Calculated properties

[r²SCAN] CsCdHfF7 (No. 63): number of 2p electrons per fluorine atom in filled states = 5.7, occupied F 2p band centre relative to the VBM = -1.84 eV